Calculated properties

crystal & symmetry & functional & result & measured \\
\hline
Ga$_4$Ni$_3$Co$_7$ & R3 & DFT-r2SCAN & theoretical density 9.08 g/cm^3; energy relative to the most stable decomposition products 178 meV atom⁻¹; cohesive energy E$_c$ 4.20 eV/atom; electronic density of states at the Fermi level N(E$_F$) 0.76 per eV per atom & - \\
Ni$_8$Cs$_9$O$_{17}$ & Cm & r2SCAN+U & theoretical density 4.18 g/cm^3; energy relative to the most stable decomposition products 17 meV atom⁻¹ & - \\
Os$_3$W$_2$V$_3$ & P$\bar{4}$m2 & DFT-r2SCAN & theoretical density 15.77 g/cm^3; energy relative to the most stable decomposition products 69 meV atom⁻¹; cohesive energy E$_c$ 6.96 eV/atom; electronic density of states at the Fermi level N(E$_F$) 0.77 per eV per atom & - \\
Re$_2$Se$_3$S & P$\bar{1}$ & r2SCAN+rVV10 & theoretical density 8.70 g/cm^3; energy relative to the most stable decomposition products 10 meV atom⁻¹; cohesive energy E$_c$ 5.04 eV/atom & - \\
InAg$_6$Sm & Fm$\bar{3}$m & DFT-r2SCAN & theoretical density 9.69 g/cm^3; energy relative to the most stable decomposition products 222 meV atom⁻¹; electronic density of states at the Fermi level N(E$_F$) 0.32 per eV per atom & - \\
Mn$_6$Ni$_3$CdF$_{20}$ & P2 & r2SCAN+U & theoretical density 4.43 g/cm^3 & - \\
MoTe2 & Pmn21 & r2SCAN+rVV10 & theoretical density 7.46 g/cm^3; energy relative to the most stable decomposition products 15 meV atom⁻¹; cohesive energy E$_c$ 3.96 eV/atom; electronic density of states at the Fermi level N(E$_F$) 0.22 per eV per atom & MoTe2 (P63/mmc): cohesive energy = 4.05 eV per atom (heats of formation); MoTe2 (hexagonal, P63/mmc): density = 7.7 g/cm³ (298 K) \\
Ga$_4$La & I4/mmm & DFT-r2SCAN & theoretical density 6.79 g/cm^3; cohesive energy E$_c$ 3.62 eV/atom; electronic density of states at the Fermi level N(E$_F$) 0.31 per eV per atom & - \\
ReNbO$_6$ & P4 & r2SCAN+U & theoretical density 5.59 g/cm^3; energy relative to the most stable decomposition products 7 meV atom⁻¹ & - \\
BaAu2 & Fd-3m & DFT-PBE & theoretical density 11.44 g/cm^3; energy relative to the most stable decomposition products 216 meV atom⁻¹; cohesive energy E$_c$ 3.20 eV/atom; electronic density of states at the Fermi level N(E$_F$) 0.48 per eV per atom & - \\
GaMn$_2$CuTe$_4$ & I$\bar{4}$2m & r2SCAN+rVV10 & theoretical density 5.45 g/cm^3; energy relative to the most stable decomposition products 24 meV atom⁻¹; cohesive energy E$_c$ 3.43 eV/atom & - \\
InCl & Cmcm & r2SCAN+rVV10 & theoretical density 4.44 g/cm^3; energy relative to the most stable decomposition products 7 meV atom⁻¹; cohesive energy E$_c$ 2.98 eV/atom & density = 4.18 g/cm³ (red form); InCl (P213): cohesive energy = 2.95 eV per atom \\
rhombohedral GaF$_3$ & - & r2SCAN+U & theoretical density 4.57 g/cm^3 & density = 4.5 g/cm³ \\
MoZrI$_7$ & C2/m & r2SCAN+rVV10 & theoretical density 4.97 g/cm^3; energy relative to the most stable decomposition products 19 meV atom⁻¹; cohesive energy E$_c$ 3.20 eV/atom & - \\
La$_2$BCO$_2$ & I4mm & DFT-r2SCAN & theoretical density 5.20 g/cm^3; energy relative to the most stable decomposition products 580 meV atom⁻¹; cohesive energy E$_c$ 6.25 eV/atom & - \\
UBeN$_2$ & I$\bar{4}$2d & DFT-PBE & theoretical density 10.48 g/cm^3; energy relative to the most stable decomposition products 422 meV atom⁻¹; cohesive energy E$_c$ 5.94 eV/atom; electronic density of states at the Fermi level N(E$_F$) 0.72 per eV per atom & - \\